Within rev-vdW-DF2, the band of the O-H stretch of weakly hydrogen-bonded OH bonded to Si (the higher in wavenumber of 2 such; 2 modes per cell) at the reacting site after the step O-MoOCl3* + H → O-MoOCl2* + HCl (earlier: MoOCl4 binds at O-H and loses Cl as HCl) on hydroxylated α-cristobalite SiO2(101) (single silanols, 4.9 OH/nm²) (1.6 nm² cell) (remark: the product may have lower forms) is found to have an average length of the bonds undergoing the stretching vibration of 0.977 angstrom.